Crystal  System  Method  Remark  Result
AbC AcB-stacked antiparallel heterobilayer of MgBr2 on ZrSe2  sites lettered from the bottom, anions in capitals, strained to a common lattice  optB86b-vdW  not checked against measurements; sensitive to the choice of valence shells  interlayer spacing d (between the facing atomic planes) 3.175 Å
antiparallel bilayer of Bi2Se3 in AbCaB CbAcB stacking  sites lettered from the bottom, anions in capitals  LDA  not checked against measurements  interlayer spacing d (between the facing atomic planes) 2.540 Å; change in electrostatic potential from the bottom vacuum to the top vacuum 34.1 mV; interlayer shear mode (SM) frequency for rigid layers 13.9 1/cm; LB mode frequency (rigid-layer approximation) 23.4 1/cm; electrostatic potential offset Δφ of the upper layer relative to the lower (averaged over atomic positions) 24.7 mV
a bilayer of WSSe (Se-W-S from the bottom) on WSSe (S-W-Se from the bottom) in AbA BcB stacking  at +4% biaxial strain, sites lettered from the bottom, anions in capitals  r2SCAN+rVV10  not checked against measurements  interlayer spacing d (between the facing atomic planes) 3.277 Å; change in electrostatic potential from the bottom vacuum to the top vacuum -48.9 mV; interlayer shear mode (SM) frequency for rigid layers 15.0 1/cm; LB mode frequency (rigid-layer approximation) 26.1 1/cm; K-point splitting of the top two valence bands 57 meV; electrostatic potential offset Δφ of the upper layer relative to the lower (averaged over atomic positions) -48.1 mV
a bilayer of α-In2Se3-type In2Te3 (fourfold side up) on α-In2Se3-type In2Te3 (fourfold side down) in AbBcA BcAaB stacking  sites lettered from the bottom, anions in capitals  r2SCAN+rVV10  not checked against measurements; a layer's own planes slip at some shifts, so it may keep its form only by symmetry  interlayer spacing d (between the facing atomic planes) 3.169 Å; interlayer shear mode (SM) frequency for rigid layers 12.3 1/cm; LB mode frequency (rigid-layer approximation) 17.1 1/cm
an antiparallel bilayer of Bi2Te3 in AbCaB CbAcB stacking  sites lettered from the bottom, anions in capitals  rev-vdW-DF2  not checked against measurements; sensitive to the choice of valence shells  interlayer spacing d (between the facing atomic planes) 2.905 Å
AcBbA BcCaB-stacked bilayer In2S3 (α-In2Se3 structure) with the tetrahedral sides facing each other  under a vertical pressure of 2 GPa, sites lettered from the bottom, anions in capitals  optB86b-vdW  not checked against measurements; a layer's own planes slip at some shifts, so it may keep its form only by symmetry  interlayer spacing d (between the facing atomic planes) 2.681 Å; change in electrostatic potential from the bottom vacuum to the top vacuum 15.6 mV; interlayer shear mode (SM) frequency for rigid layers 21.3 1/cm; LB mode frequency (rigid-layer approximation) 36.7 1/cm; electrostatic potential offset Δφ of the upper layer relative to the lower (averaged over atomic positions) 16.3 mV
a bilayer of MoSiGeN4 (N-Si-N-Mo-N-Ge-N from the bottom) on MoSiGeN4 (N-Ge-N-Mo-N-Si-N from the bottom) in AbBcBbA BcCaCcB stacking  sites lettered from the bottom, anions in capitals  optB86b-vdW  not checked against measurements  interlayer spacing d (between the facing atomic planes) 2.980 Å; change in electrostatic potential from the bottom vacuum to the top vacuum 167.0 mV; interlayer shear mode (SM) frequency for rigid layers 17.1 1/cm; LB mode frequency (rigid-layer approximation) 30.0 1/cm; electrostatic potential offset Δφ of the upper layer relative to the lower (averaged over atomic positions) 163.2 mV
bilayer of BiTeBr (Te-Bi-Br from the bottom) in AbC AbC stacking  sites lettered from the bottom, anions in capitals  r2SCAN+rVV10  -  interlayer spacing d (between the facing atomic planes) 3.141 Å; interlayer shear mode (SM) frequency for rigid layers 12.4 1/cm; LB mode frequency (rigid-layer approximation) 21.4 1/cm
AbC AcB-stacked antiparallel heterobilayer of CdCl2 on SnSe2  sites lettered from the bottom, anions in capitals, strained to a common lattice  r2SCAN+rVV10  not checked against measurements  interlayer spacing d (between the facing atomic planes) 3.132 Å; change in electrostatic potential from the bottom vacuum to the top vacuum 64.6 mV; interlayer shear mode (SM) frequency for rigid layers 14.9 1/cm; LB mode frequency (rigid-layer approximation) 28.8 1/cm; transferred electron density Δn (bottom layer → top layer) -1.90 ×10¹² cm⁻²
a bilayer of GaSe-type GaInSe2 (Se-Ga-In-Se from the bottom) on SnSe2 in AbC AbbA stacking  sites lettered from the bottom, anions in capitals, strained to a common lattice  optB86b-vdW  not checked against measurements; sensitive to the choice of valence shells  interlayer spacing d (between the facing atomic planes) 3.005 Å
bilayer of GaSe-type GaInS2 (S-In-Ga-S from the bottom) on SnSe2 in AbC AbbA stacking  sites lettered from the bottom, anions in capitals, strained to a common lattice  optB86b-vdW  not checked against measurements; sensitive to the choice of valence shells  interlayer spacing d (between the facing atomic planes) 2.996 Å
parallel GaSe-type AlSe/PtSe2 heterobilayer (AlSe on top) in AbC/AbbA stacking  sites lettered from the bottom, anions in capitals, strained to a common lattice  LDA  not checked against measurements  interlayer spacing d (between the facing atomic planes) 2.909 Å; change in electrostatic potential from the bottom vacuum to the top vacuum 333.2 mV; interlayer shear mode (SM) frequency for rigid layers 18.4 1/cm; LB mode frequency (rigid-layer approximation) 25.7 1/cm
bilayer of GaSe-type Ga2SeTe (Se-Ga-Ga-Te from the bottom) on ZrSe2 in AbC AbbA stacking  sites lettered from the bottom, anions in capitals, strained to a common lattice  LDA  not checked against measurements; rough, as the gap is nearly or fully closed  interlayer spacing d (between the facing atomic planes) 2.857 Å; change in electrostatic potential from the bottom vacuum to the top vacuum 527.8 mV; interlayer shear mode (SM) frequency for rigid layers 18.8 1/cm; LB mode frequency (rigid-layer approximation) 30.9 1/cm
a bilayer of GaSe-type Ga2SeTe (Se-Ga-Ga-Te from the bottom) on GaSe-type Ga2SeTe (Te-Ga-Ga-Se from the bottom) in AbbA BaaB stacking  sites lettered from the bottom, anions in capitals  r2SCAN+rVV10  not checked against measurements  interlayer spacing d (between the facing atomic planes) 3.279 Å; interlayer shear mode (SM) frequency for rigid layers 12.2 1/cm; LB mode frequency (rigid-layer approximation) 23.6 1/cm
bilayer of GaSe-type In2SeTe (Se-In-In-Te from the bottom) in AbbA CaaC stacking  sites lettered from the bottom, anions in capitals  r2SCAN+rVV10  -  interlayer spacing d (between the facing atomic planes) 3.269 Å; interlayer shear mode (SM) frequency for rigid layers 11.6 1/cm; LB mode frequency (rigid-layer approximation) 21.0 1/cm
bilayer of MoSiGeN4 (N-Ge-N-Mo-N-Si-N from the bottom) on MoSi2N4 in AbBcBbA BaAcAaB stacking  sites lettered from the bottom, anions in capitals, strained to a common lattice  optB86b-vdW  not checked against measurements  interlayer spacing d (between the facing atomic planes) 2.846 Å; change in electrostatic potential from the bottom vacuum to the top vacuum 632.9 mV; interlayer shear mode (SM) frequency for rigid layers 22.4 1/cm; LB mode frequency (rigid-layer approximation) 33.0 1/cm